Calculated properties

α-cristobalite SiO2(101) with 4.9 single silanols per nm², band of the bend of OH bonded to Si (mixed with the Si-O stretch of OH bonded to Si; motion of the slab's own bonds; the lower in wavenumber of 2 such; 2 modes per cell) at the reacting site after the step La-O-H* + HfCl4 → La-O-HfCl3* + HCl (earlier: LaCp3 binds at O-H and loses Cp as CpH, then H2O replaces the grafted group's Cp with OH, releasing CpH (twice)), 1.6 nm² cell | rev-vdW-DF2 (remark: not checked against measurements; the product may have lower forms; less sure, as it couples to atoms that were held) | infrared intensity (per cell, field normal to the surface) 77 km/mol
(0001) surface of AlN with three quarters of the outermost aluminum atoms bonded to NH2 and the remainder to NH3, band of the Al-N stretch of NH3 bonded to Al (mixed with the motion of the slab's own bonds; wag of NH2 bonded to Al; 5 modes per cell), 1.0 nm² surface cell | PBEsol (remark: not checked against measurements; the slab has an unscreened polarization field; rough, from few k-points) | infrared intensity (per cell, summed over both in-plane directions) 550 km/mol